DFT results

- Y in place of Ti at the head-to-tail 90° domain wall on (101) in tetragonal PbTiO3, charge -1, defect at (0.5, 0.5, 0.5) of the non-polar parent's cell, one defect per 89 Å² of wall: HSE06 on r²SCAN+rVV10 geometries (remark: not checked against measurements; the periodic cell distorts the wall's potential step; uncorrected for its images' field, which can attract the wall) E_b to the domain wall (positive if attractive) 0.176 eV, absolute energy difference between the two domains 0.004 eV
- Fe in place of Ti at the 180° domain wall on (110) in tetragonal PbTiO3, with a and b clamped to SrTiO3, charge -1, defect at (0.5, 0.5, 0.5) of the non-polar parent's cell, one defect per 91 Å² of wall: LDA on r²SCAN+rVV10 geometries (remark: not checked against measurements; uncorrected for its images' field, which can attract the wall) E_b to the domain wall (positive if attractive) 0.020 eV, absolute energy difference between the two domains 0.001 eV